Computed values

According to PBE, ordered V₃Ge₀.₅Si₀.₅ (space group Pm-3) (-1% strain applied along the [001] axis) has a volume of 13 Å³ per atom.
At the PBE level, CdHfNSb (space group P3m1) shows a volume of 25 Å³ per atom.
At the PBE level, ZrBrCl (space group P4/nmm) (on the lattice of TiBrCl) shows a mean distance to the nearest neighbour of 2.772 Å and a mean distance from the Zr site to its 8 nearest neighbours of 2.805 Å.
At the PBE level, BiLi₂NbO₆ (space group R-3) ((0001) in-plane biaxial strain of +1%) shows a lattice constant a of 5.319 Å, a lattice constant c of 14.34 Å, a density of 5.841 g/cm³, a mean distance to the nearest neighbour of 2.002 Å, a shortest distance from Bi to its first shell of neighbours of 2.141 Å and a longest distance from Bi to its first shell of neighbours of 2.141 Å.
According to LAK, Fe₂Mo (space group P6₃/mmc) has a density of states within about 0.4 eV of the Fermi level of 0.623 states/eV per atom, a spin polarisation near the Fermi level of -1.45 % and a largest spin moment on one atom of 2.728 μB.
Experimentally, Fe (γ (fcc)) has an ordered moment of 0.7 μB (for Fe, precipitates in fcc copper, 1.5-4.6 K, neutron diffraction). According to PBEsol, Fe (space group I4/mmm) has a density of states within about 0.4 eV of the Fermi level of 1.286 states/eV per atom and a largest spin moment on one atom of 1.366 μB.
According to GFN1-xTB (tight binding), ordered Ga₀.₅Al₀.₅As (space group Cm) (ordered Cm structure) has an energy relative to the P1 order of 6.844 meV/atom.
According to PBEsol, CsLuTi2O6 (space group Amm2) has a mean electron mass of 1.32 electron masses.
According to PBE+U, K3NaMn2F8 (space group P-3m1) has a largest spin moment on one atom of 4.610 μB.
According to PW91, F₃Li₂Na (space group P-3m1) (remark: doubtful: it includes the strain energy of another functional's geometry) has an energy relative to the P2/m order of -19.13 meV/atom.
At the PBEsol level, BaHfO₆Ti₂ (space group I-42m) shows an energy of formation of -3.0 eV per atom.
According to PBE, ordered Mg₀.₅Zn₀.₅O (space group P-4m2) has a lattice constant a of 3.284 Å, a lattice constant c of 4.550 Å, a density of 4.117 g/cm³ and a mean distance to the nearest neighbour of 1.991 Å.
According to SevenNet-0 (machine-learned potential), As₂Br₂MnV (space group Pm) (at 1.5 GPa) (remark: doubtful: it relaxed to a cell whose proportions differ from the given one's by over 8%) has a volume of 20 Å³ per atom.
At the PBE0+D4 level, Ca5CdO6 (space group Cm) (-0.75% uniaxial strain along [100]) shows a calculated smallest direct gap of 4.669 eV.
At the PBE level, ordered Sn₀.₂Si₀.₈C (space group R3m) (at 3 GPa) shows a lowest optical phonon at the zone centre (negative if imaginary) of 99.44 cm⁻¹.
At the PBE level, Ga2TeSe (space group P4/mbm) shows an energy of formation of -0.3 eV per atom.
At the PBE level, Al₂C₆Cr₃Ta₅ (space group P3m1) ((0001) in-plane biaxial strain of -1.5%) shows a lattice constant a of 3.037 Å, a lattice constant c of 23.60 Å, a density of 10.46 g/cm³, a mean distance to the nearest neighbour of 2.214 Å, a shortest distance from Cr to its first shell of neighbours of 2.086 Å and a longest distance from Cr to its first shell of neighbours of 2.104 Å.
According to PBE, Ga₂N₆Sc₃Y (space group Cm) has a mean electron mass of 0.30 electron masses.
According to LDA, a two-dimensional (2D) nanosheet of vanadium disulfide has a net moment of 0.2 μB per atom.
According to r²SCAN, C₄NbZr₃ (space group R-3m) ((0001) in-plane biaxial strain of +1%) has a strain normal to the (0001) plane of -0.534 %.
At the HSE06 level, Ga₂InLuO₆ (space group P-3m1) shows a calculated smallest direct gap of 3.871 eV.
At the LDA level, SnPN3 (space group Amm2) (on the lattice of TiPN3) shows a calculated smallest direct gap of 1.375 eV.
At the PBE level, MgPbSeTe (space group P3m1) shows a volume of 38 Å³ per atom.
According to SevenNet-0 (machine-learned potential), hexagonal YAlO3 (space group P63/mmc) has an energy relative to the I4/mcm structure of 39.62 meV/atom.